DFT results

a collision-limit estimate on ωB97M-V//PBE0-D3(BJ) gives the gas-phase reaction [ZnCl(OEt)]2 → 2 ZnCl(OEt) (remark: not checked against measurements) a maximum possible log10 k∞ at 200 °C, k∞ in s⁻¹ of -1.3, a maximum possible log10 k∞ at 300 °C, k∞ in s⁻¹ of 2.4 and a maximum possible log10 k∞ at 400 °C, k∞ in s⁻¹ of 5.0.
r²SCAN-D4//ωB97X-D3(BJ) gives the gas-phase DEA reaction MoH2F + e⁻ → MoHF + H⁻ (remark: not checked against measurements) a thermodynamic threshold energy at 0 K of 1.89 eV.